First-principles data

When triclinic C12H10Cu3N36O2 (P-1, triclinic) is calculated with r2SCAN+rVV10, the 24 component of the elastic stiffness tensor in Voigt notation is -7.4 GPa, the 25 component of the elastic stiffness tensor in Voigt notation is 7.3 GPa, the 26 component of the elastic stiffness tensor in Voigt notation is -10.0 GPa, the 34 component of the elastic stiffness tensor in Voigt notation is 17.6 GPa, the 35 component of the elastic stiffness tensor in Voigt notation is 26.5 GPa and the 36 component of the elastic stiffness tensor in Voigt notation is -6.8 GPa.